DFT results

[r2SCAN+SOC] Tl2ZrS3 (space group P21/m, monoclinic), electrons in the conduction band (remark: The undoped crystal's own electrons and holes change the coefficient by 10 μV/K or more up to 10¹⁸ per cm³ at 900 K, and the second set's often at heavier doping and lower temperature too. Those values hang on the gap, and on giving electrons and holes the same relaxation time. r2SCAN usually makes a gap too narrow. HSE06 gives these bands a gap of 1.31 eV): highest power factor over relaxation time (300 K) = 15 ×10¹⁰ W/(m K² s), highest power factor over relaxation time (600 K) = 32 ×10¹⁰ W/(m K² s), highest power factor over relaxation time (900 K) = 48 ×10¹⁰ W/(m K² s)